Simulation summary

| Formula | Symmetry | System | Theory | Remark | Result |
|---|---|---|---|---|---|
| Cd3Mg2Te6Zn | No. 21 | ε_[100] = +0.5%, uniaxial | DFT (PBE) | - | hole eff. mass (directional harmonic avg.) 0.254 m0; strain energy per atom 0.055 meV atom⁻¹; uniaxial normal stress (compression negative) 0.125 GPa |
| Ba3ZrTi2O9 | Cmm2 | - | DFT (PBEsol) | doubtful | hole eff. mass (directional harmonic avg.) 1.174 m0 |
| Ga2Al2P3As | Pm | +1.2% uniaxial strain along [100] | DFT (PBEsol) | - | hole eff. mass (directional harmonic avg.) 0.223 m0; strain energy per atom 1.111 meV atom⁻¹; uniaxial normal stress (compression negative) 1.488 GPa |
| SSeW | - | 2D slab, uniaxial strain of +3% in the sheet plane, transverse to the shortest primitive vector | GFN1-xTB (tight binding) | doubtful | hole eff. mass (directional harmonic avg.) 0.736 m0 |
| Pb2TiSnO6 | I4mm | at 3 GPa | DFT (PBE) | doubtful: the cell's symmetry or starting geometry may have kept it from a lower structure | hole eff. mass (directional harmonic avg.) 0.646 m0 |
| Hf2O8SiTi | No. 119 | ε_biax = -1% in the (001) plane | DFT-LDA | doubtful | hole eff. mass (directional harmonic avg.) 6.076 m0 |
| Ge2N2O | No. 9 | ε_[010] = +0.5%, uniaxial | DFT (PBEsol) | - | hole eff. mass (directional harmonic avg.) 1.815 m0 |
| AlGaSb2 | No. 26 | - | DFT (PBE) | - | hole eff. mass (directional harmonic avg.) 0.083 m0; arithmetic mean of the Voigt and Reuss shear moduli 28.82 GPa; Young's modulus (Voigt–Reuss–Hill average) 71.90 GPa |
| BiRbTe2 | No. 194 | - | r2SCAN meta-GGA | - | hole eff. mass (directional harmonic avg.) 1.507 m0 |
| Ge4SSe2Te | No. 6 | - | DFT (PBEsol) | - | hole eff. mass (directional harmonic avg.) 0.506 m0 |
| Al3Ga2InSb6 | No. 6 | - | DFT (PBEsol) | - | hole eff. mass (directional harmonic avg.) 0.097 m0; arithmetic mean of the Voigt and Reuss shear moduli 27.97 GPa; Young's modulus (Voigt–Reuss–Hill average) 70.94 GPa; VRH Poisson's ratio 0.268; Vickers hardness H_V from an empirical formula 4.223 GPa |
| cubic cesium thallium trichloride | No. 225 | ε_[111] = -1.5%, uniaxial | DFT-LDA | - | hole eff. mass (directional harmonic avg.) 0.474 m0; strain energy per atom 0.236 meV atom⁻¹; uniaxial normal stress (compression negative) -0.149 GPa |
| Tl6VNbO8 | Amm2 | - | DFT (PBE) | doubtful | hole eff. mass (directional harmonic avg.) 1.904 m0 |
| OSb2Te2 | - | 2D slab, -1.5% in-plane biaxial strain | PBE+D3(BJ) | - | hole eff. mass (directional harmonic avg.) 0.457 m0 |
| SeTeZn2 | No. 6 | ε_biax = -1.5% in the (001) plane | DFT (PBE) | - | hole eff. mass (directional harmonic avg.) 0.229 m0 |
| Al3GaO6 | No. 146 | +3% uniaxial deformation along [0001], cell otherwise fixed | DFT (PBEsol) | doubtful | hole eff. mass (directional harmonic avg.) 1.712 m0 |